{"compound": "am-InGaZnO4", "system": "O atom (bonded to 3 Ga and 1 Zn at 1.86 to 2.17 Å), defect-free, quenched sample 7", "method": "r²SCAN with semicore states", "remark": "such values missed their lab check; a learned potential made the glass; the sign means little, as η is near 1", "¹⁷O NMR quadrupolar coupling parameter C_Q [MHz]": 3.92}